{"formula": "NaCa2TaO5", "sg": "Immm", "xc": "r²SCAN", "hole effective mass m_h* harmonically averaged over directions [m₀]": 1.988}
{"formula": "Ca2AgCd", "sg": "Fm-3m, #225", "xc": "r²SCAN", "formation energy per atom [eV/atom]": -0.30}
{"formula": "ScAl2N3", "sg": "Imm2, #44", "xc": "PBEsol", "atomic volume [Å³ per atom]": 11.6}
{"formula": "GeTiO4", "sg": "Pmc21", "xc": "PET-OMAD-S (machine-learned potential)", "atomic volume [Å³ per atom]": 13.7}